HfGeTe2Se [P21/m, No. 11] | r2SCAN+rVV10 | atomic volume: 29.4 Å³/atom
Hf2Nb5Pt [P4/mmm] | isotropic Eliashberg theory in PBEsol | Tc (isotropic Migdal–Eliashberg): 6.2 K
Li2CaGeO4 [I-42m, No. 121] | PBEsol | magnetic moment per atom: 0.00 Bohr magnetons per atom
KLiMoO4 [Cc, No. 9] | r2SCAN | atomic volume: 16.5 Å³/atom
YPd2Be3 [Pmmm] | PBEsol | density: 6.75 g/cm³ | Fermi-level density of states: 0.44 per eV per atom
ZrGe [Fm-3m, No. 225] | PBEsol, quasi-harmonic to first order | mean linear thermal expansivity at 300 K calculated with the PBEsol functional: 7.7 ppm/K | average linear thermal expansion coefficient from 300 to 1000 K calculated with PBEsol: 8.2 ppm/K | thermodynamic Gruneisen parameter γth from PBEsol at T = 300 K: 1.39
Ba5O4(O2) [Cm, No. 8] | r2SCAN (remark: without LO-TO splitting) | highest-frequency Γ mode without LO–TO splitting: 931 cm-1
SrNiSi3 [I4mm, No. 107] | r2SCAN | solar absorptance of a flat surface: 42 % | LSPR quality factor −ε′/ε″ (λ = 300 nm): 0.22 | reflectance at 300 nm: 48 % | visible light transmittance of a film 10 nm thick: 26 % | reflectance contrast between polarisations at 300 nm: 10 points | second-highest principal plasma energy divided by the highest: 1